Calculated properties

According to ωB97M-V/SMD//B3LYP-D4, the intermediate in the aqueous oxidation of the Si-Si bond of SiH2(SiH3)-SiH3 (a cluster model of silicon) by ClO⁻ (3 further explicit waters, etchant at 1 mol/L, multistep oxidation; at this point: adduct) has a Si-Si Wiberg bond order (bond to the leaving group) of 0.98, an IAO net charge q(Si) of the central atom of 0.36 e, an intrinsic atomic orbital (IAO) charge of the departing silicon of 0.35 e and a Si-O WBO (newly formed bond) of 0.29.
According to ωB97M-V/SMD//B3LYP-D4, the second transition state in the aqueous oxidation of the Si-Si bond of Si(OH)-Si under the dimer of a nine-atom cage cut from Si(100) and capped with H (a cluster model of silicon) by peracetic acid (3 further explicit waters, etchant at 1 mol/L, multistep oxidation; at this point: Si-O forms, Si-Si breaks and O-O breaks) has a Si-Si Wiberg bond order (bond to the leaving group) of 0.80, an IAO net charge q(Si) of the central atom of 0.78 e and an intrinsic atomic orbital (IAO) charge of the departing silicon of 0.17 e.
At the ωB97M-V/SMD//B3LYP-D4 level, the first transition state in the aqueous oxidation of the Si-Si bond of SiH(GeH3)(SiH3)-SiH3 (a cluster model of SiGe) by HO2⁻ (3 further explicit waters, etchant at 1 mol/L, multistep oxidation; at this point: Si-O forms) (remark: the vibrations don't confirm a saddle) shows a Si-Si Wiberg bond order (bond to the leaving group) of 0.99, an IAO net charge q(Si) of the central atom of 0.05 e and an intrinsic atomic orbital (IAO) charge of the departing silicon of 0.44 e.
At the ωB97M-V/SMD//B3LYP-D4 level, the second transition state in the aqueous cleavage of the Si-Si bond of SiF2-Si on an edge of a ten-atom cage cut from silicon and capped with H, as on a (100) face (a cluster model of silicon) by water (3 further explicit waters, in pure water, associative path; at this point: Si-Si breaks) shows a Si-Si Wiberg bond order (bond to the leaving group) of 0.15, an IAO net charge q(Si) of the central atom of 1.60 e and an intrinsic atomic orbital (IAO) charge of the departing silicon of -0.42 e.
According to ωB97M-V/SMD//B3LYP-D4, the second transition state in the aqueous oxidation of the Si-Si bond of SiH2(OH)-SiH2F (a cluster model of silicon) by HO2⁻ (3 further explicit waters, etchant at 1 mol/L, multistep oxidation; at this point: Si-O forms, Si-Si breaks, O-O breaks and 3 H transfers) has a Si-Si Wiberg bond order (bond to the leaving group) of 0.74, an IAO net charge q(Si) of the central atom of 0.75 e, an intrinsic atomic orbital (IAO) charge of the departing silicon of 1.01 e and a Wiberg bond index (WBI) for the incipient Si–O bond of 0.11.
At the ωB97M-V/SMD//B3LYP-D4 level, the first transition state in the aqueous cleavage of the Si-Si bond of SiH2(OH)-SiH(SiH3)2 (a cluster model of silicon) by OH⁻ (3 further explicit waters, etchant at 1 mol/L, direct path with no adduct; at this point: Si-O forms, Si-Si breaks and H transfer) shows a Si-Si Wiberg bond order (bond to the leaving group) of 0.82, an IAO net charge q(Si) of the central atom of 0.97 e, an intrinsic atomic orbital (IAO) charge of the departing silicon of -0.10 e and a Wiberg bond index (WBI) for the incipient Si–O bond of 0.24.
According to ωB97M-V/SMD//B3LYP-D4, the first transition state in the aqueous cleavage of the Si-Si bond of Si(OH)3-SiH3 (a cluster model of silicon) by OH⁻ (4 further explicit waters, etchant at 1 mol/L, associative path; at this point: Si-O forms) has a Si-Si Wiberg bond order (bond to the leaving group) of 0.89, an IAO net charge q(Si) of the central atom of 1.52 e, an intrinsic atomic orbital (IAO) charge of the departing silicon of 0.29 e and a Wiberg bond index (WBI) for the incipient Si–O bond of 0.19.
According to ωB97M-V/SMD//B3LYP-D4, the second transition state in the aqueous cleavage of the Si-Si bond of Si(SiH3)(OH)2-SiH3 (a cluster model of silicon) by water (helped by NH3) (3 further explicit waters, etchant at 1 mol/L, associative path; at this point: Si-Si breaks and H transfer) has a Si-Si Wiberg bond order (bond to the leaving group) of 0.38, an IAO net charge q(Si) of the central atom of 1.39 e and an intrinsic atomic orbital (IAO) charge of the departing silicon of -0.15 e.
According to ωB97M-V/SMD//B3LYP-D4, the second transition state in the aqueous oxidation of the Si-Si bond of Si(OH)-Si under the dimer of a nine-atom cage cut from Si(100) and capped with H (a cluster model of silicon) by HO2⁻ (3 further explicit waters, etchant at 1 mol/L, multistep oxidation; at this point: Si-O forms, Si-Si breaks, O-O breaks and H transfer) has a Si-Si Wiberg bond order (bond to the leaving group) of 0.62, an IAO net charge q(Si) of the central atom of 0.84 e and an intrinsic atomic orbital (IAO) charge of the departing silicon of 0.09 e.
According to ωB97M-V/SMD//B3LYP-D4, the first transition state in the aqueous oxidation of the Si-Si bond of Si(OH)-Si across the dimer of a nine-atom cage cut from Si(100) and capped with H (a cluster model of silicon) by peracetic acid (3 further explicit waters, etchant at 1 mol/L, multistep oxidation; at this point: Si-O forms and H transfer) has a Si-Si Wiberg bond order (bond to the leaving group) of 0.92, an IAO net charge q(Si) of the central atom of 0.66 e, an intrinsic atomic orbital (IAO) charge of the departing silicon of 0.01 e and a Wiberg bond index (WBI) for the incipient Si–O bond of 0.22.
According to ωB97M-V/SMD//B3LYP-D4, the intermediate in the aqueous oxidation of the Si-Si bond of SiF3-Si(SiH3)3 (a cluster model of silicon) by H2O2 (3 further explicit waters, etchant at 1 mol/L, multistep oxidation; at this point: adduct) has a Si-Si Wiberg bond order (bond to the leaving group) of 0.83, an IAO net charge q(Si) of the central atom of 1.69 e, an intrinsic atomic orbital (IAO) charge of the departing silicon of -0.28 e and a Si-O WBO (newly formed bond) of 0.52.
At the ωB97M-V/SMD//B3LYP-D4 level, the first transition state in the aqueous cleavage of the Si-Si bond of SiH2(OH)-Si(OH)3 (a cluster model of silicon) by OH⁻ (3 further explicit waters, etchant at 1 mol/L, associative path; at this point: Si-O forms and 2 H transfers) shows a Si-Si Wiberg bond order (bond to the leaving group) of 0.85, an IAO net charge q(Si) of the central atom of 0.72 e, an intrinsic atomic orbital (IAO) charge of the departing silicon of 1.51 e and a Wiberg bond index (WBI) for the incipient Si–O bond of 0.09.